Simulation summary

| formula | system | method | remark | result |
|---|---|---|---|---|
| water-induced Si–O bond scission in aqueous SiH<sub>2</sub>(GeH<sub>3</sub>)-OH (a molecular model of SiGe) | 3 further explicit waters, in pure water, an alternative to the lowest path found, direct path with no adduct | PBE0-D3(BJ)/SMD//B3LYP-D4 | this method missed its lab check | maximum Gibbs energy rise from the reactants or any minimum to a later transition state at 25 °C 83.7 kJ/mol |
| the aqueous cleavage of the Si-N bond of Si(OPO(OH)2)(OH)2-NHSiH3 (a cluster model of nitride in phosphoric acid) by F⁻ with NH4⁺ | 3 further explicit waters, etchant at 1 mol/L, its parts already together, associative path | r²SCAN-D4/SMD//B3LYP-D4 | this method missed its lab check; a deeper minimum may come first, from which it would be higher; ωB97M-V's Si-N barriers are far below those from measured etch rates | maximum Gibbs energy rise from the reactants or any minimum to a later transition state at 25 °C 33.6 kJ/mol; lg(k/s⁻¹) per bond from Eyring theory at 25 °C and c(preassociated etchant) = 1 mol/L 6.9 |
| the aqueous cleavage of the Si-N bond of Si(NH2)3-NH2 (a cluster model of silicon nitride) by water | no further explicit waters, etchant at 1 mol/L, an alternative to the lowest path found, associative path | ωB97M-V/C-PCM//B3LYP-D4 | this method missed its lab check; ωB97M-V's Si-N barriers are far below those from measured etch rates | maximum Gibbs energy rise from the reactants or any minimum to a later transition state at 25 °C 108.7 kJ/mol |
| aq. HO<sub>2</sub>⁻ oxidation of Ge(OH)<sub>2</sub>F-SiH<sub>3</sub> (Ge-Si bond, cluster model for SiGe) | 3 further explicit waters, etchant at 1 mol/L, multistep oxidation | ωB97M-V/C-PCM//B3LYP-D4 | this method missed its lab check; another path, with a much lower barrier, may be taken instead; ωB97M-V's barriers for Ge and SiGe are far above those from measured etch rates | maximum Gibbs energy rise from the reactants or any minimum to a later transition state at 25 °C 36.7 kJ/mol; log₁₀(k<sub>TST</sub>/s⁻¹) per bond (25 °C, [etchant] = 1 M) 6.4 |
| the aqueous cleavage of the Si-C bond of Si(OH)F2-CH3 (a cluster model of a low-k organosilicate) by water (helped by ethylenediamine) | 3 further explicit waters, etchant at 1 mol/L, associative path | PBE0-D3(BJ)/SMD//B3LYP-D4 | this method missed its lab check | maximum Gibbs energy rise from the reactants or any minimum to a later transition state at 25 °C 144.3 kJ/mol; log₁₀(k<sub>TST</sub>/s⁻¹) per bond (25 °C, [etchant] = 1 M) -12.5 |
| scission by HF(aq) with H<sub>3</sub>PO<sub>4</sub>(aq) of the Si–N bond in the Si(NH<sub>2</sub>)<sub>2</sub>(OH)-N(SiH<sub>3</sub>)<sub>2</sub> cluster model of SiN_x | 3 further explicit waters, etchant at 1 mol/L, its parts already together, associative path | LC-ωPBE-D3(BJ)/SMD//B3LYP-D4 | this method missed its lab check; probably overstates the barrier, as another protonated group would leave first; ωB97M-V's Si-N barriers are far below those from measured etch rates | maximum Gibbs energy rise from the reactants or any minimum to a later transition state at 25 °C 49.6 kJ/mol; lg(k/s⁻¹) per bond from Eyring theory at 25 °C and c(preassociated etchant) = 1 mol/L 4.1 |
| Si-Si bond oxidation in an aqueous medium with ClO⁻ as the oxidant (silicon represented by a SiH(OH)<sub>2</sub>-SiH<sub>3</sub> cluster) | 3 further explicit waters, etchant at 1 mol/L, an alternative to the lowest path found, one-step oxidation | LC-ωPBE-D3(BJ)/SMD//B3LYP-D4 | this method missed its lab check; rough, as a constrained structure stands in for a saddle; only the oxidant's O transfer was searched, and its Cl transfer may be much faster | maximum Gibbs energy rise from the reactants or any minimum to a later transition state at 25 °C 48.0 kJ/mol |
| wet-etch step in which aqueous NH<sub>2</sub>O⁻ breaks the Si(OH)F-Si bond on a Si(100)-like edge of the H-capped Si10 cage | 3 further explicit waters, etchant at 1 mol/L, associative path | ωB97M-V/C-PCM//B3LYP-D4 | this method missed its lab check | maximum Gibbs energy rise from the reactants or any minimum to a later transition state at 25 °C 27.9 kJ/mol; log₁₀(k<sub>TST</sub>/s⁻¹) per bond (25 °C, [etchant] = 1 M) 7.9 |
| NH<sub>2</sub>O⁻-mediated Ge–Si bond scission in the SiGe model cluster GeH(SiH<sub>3</sub>)<sub>2</sub>-SiH<sub>3</sub> in water | 3 further explicit waters, etchant at 1 mol/L, direct path with no adduct | ωB97M-V/C-PCM//B3LYP-D4 | this method missed its lab check; ωB97M-V's barriers for Ge and SiGe are far above those from measured etch rates | maximum Gibbs energy rise from the reactants or any minimum to a later transition state at 25 °C 124.1 kJ/mol; log₁₀(k<sub>TST</sub>/s⁻¹) per bond (25 °C, [etchant] = 1 M) -9.0 |
| aqueous scission of the Si-Si bond in SiF<sub>2</sub>-Si by OH⁻ together with N(CH<sub>3</sub>)<sub>4</sub>⁺ on the edge of a 10-atom silicon cage terminated with H, a cluster model of Si (100) | 3 further explicit waters, etchant at 1 mol/L, its parts already together, an alternative to the lowest path found, associative path | LC-ωPBE-D3(BJ)/SMD//B3LYP-D4 | this method missed its lab check; rough, as a constrained structure stands in for a saddle | maximum Gibbs energy rise from the reactants or any minimum to a later transition state at 25 °C 46.5 kJ/mol |
| acid hydrolysis of the Si–Br bond in Si(SiH<sub>3</sub>)<sub>3</sub>–Br (a cluster model of halogen-etched silicon) by H<sub>3</sub>O⁺ in aqueous solution | 1 further explicit water, etchant at 1 mol/L, associative path | ωB97M-V/C-PCM//B3LYP-D4 | this method missed its lab check; rough, as its top isn't a saddle; with so few waters the barrier may be far off | maximum Gibbs energy rise from the reactants or any minimum to a later transition state at 25 °C 120.3 kJ/mol; log₁₀(k<sub>TST</sub>/s⁻¹) per bond (25 °C, [etchant] = 1 M) -8.3 |
| Si(OH)<sub>3</sub>-NHSiH<sub>3</sub> + H<sub>3</sub>PO<sub>4</sub> reaction in water (Si–N bond breaking, silicon nitride cluster model) | 6 further explicit waters, etchant at 1 mol/L, associative path | PBE0-D3(BJ)/SMD//B3LYP-D4 | this method missed its lab check; ωB97M-V's Si-N barriers are far below those from measured etch rates | maximum Gibbs energy rise from the reactants or any minimum to a later transition state at 25 °C 38.4 kJ/mol; log₁₀(k<sub>TST</sub>/s⁻¹) per bond (25 °C, [etchant] = 1 M) 6.1 |
| the aqueous cleavage of the Si-N bond of Si(OSiH3)(NH2)2-NHSiH3 (a cluster model of silicon oxynitride) by water (helped by H3PO4) | 3 further explicit waters, etchant at 1 mol/L, associative path | ωB97M-V/C-PCM//B3LYP-D4 | this method missed its lab check; probably overstates the barrier, as another protonated group would leave first; another of the molecules may react from a side branch more easily; ωB97M-V's Si-N barriers are far below those from measured etch rates | maximum Gibbs energy rise from the reactants or any minimum to a later transition state at 25 °C 67.9 kJ/mol; log₁₀(k<sub>TST</sub>/s⁻¹) per bond (25 °C, [etchant] = 1 M) 0.9 |
| the aqueous cleavage of the Si-Si bond of Si(OH)3-SiH2F (a cluster model of silicon) by F⁻ | 3 further explicit waters, etchant at 1 mol/L, an alternative to the lowest path found, associative path | LC-ωPBE-D3(BJ)/SMD//B3LYP-D4 | this method missed its lab check | maximum Gibbs energy rise from the reactants or any minimum to a later transition state at 25 °C 70.5 kJ/mol |
| SiH<sub>3</sub>-SiH<sub>3</sub>/HF<sub>2</sub>⁻ etch reaction (silicon cluster model, Si-Si bond breaking, aqueous) | 1 further explicit water, etchant at 1 mol/L, associative path | DLPNO-CCSD(T)/CBS//B3LYP-D4 plus ωB97M-V/SMD solvation | this method missed its lab check; with so few waters the barrier may be far off | maximum Gibbs energy rise from the reactants or any minimum to a later transition state at 25 °C 106.2 kJ/mol; log₁₀(k<sub>TST</sub>/s⁻¹) per bond (25 °C, [etchant] = 1 M) -5.8 |
| aqueous cleavage of the Si-Ge bond of SiH-Ge at a corner of a ten-atom cage cut from silicon and capped with H, as on a (111) face, with Si elsewhere (a cluster model of SiGe) by HF | 3 further explicit waters, etchant at 1 mol/L, associative path | r²SCAN-D4/SMD//B3LYP-D4 | this method missed its lab check; rough, as its top isn't a saddle; ωB97M-V's barriers for Ge and SiGe are far above those from measured etch rates | maximum Gibbs energy rise from the reactants or any minimum to a later transition state at 25 °C 113.4 kJ/mol; log₁₀(k<sub>TST</sub>/s⁻¹) per bond (25 °C, [etchant] = 1 M) -7.1 |